formula & space group & functional & result \\
\hline
GaHf$_{2}$As$_{3}$ & #115 & r2SCAN & nearest-neighbour bond length d(Ga–As) 2.60 Å; nearest-neighbour bond length d(Hf–As) 2.75 Å \\
NH4Co(HCO2)Cl2 & C2/c & r²SCAN+U+rVV10 & largest sphere-integrated spin magnetic moment 2.59 μB; mean spin splitting ⟨ΔE$_{s}$⟩ of the filled bands (topmost 1 eV) 0.029 eV; average spin splitting in the lowest 1 eV of unoccupied states 0.016 eV; altermagnetic stabilisation energy, min E$_{other}$ − min E$_{AM}$ 0.0 meV per magnetic atom \\